First-principles data

Sc_Mo in free-standing monolayer 2H-MoS2 was studied in HSE06 (remark: such sites, shapes and spins missed their lab check), where its d_min(Sc–S) in charge state +1 equals 2.49 Å, its Sc Bader charge, charge state +1 equals 1.74 e, its d_min(Sc–S) in charge state 0 equals 2.51 Å, its Sc Bader charge, charge state 0 equals 1.74 e, its d_min(Sc–S) in charge state -1 equals 2.50 Å and its Sc Bader charge, charge state -1 equals 1.72 e.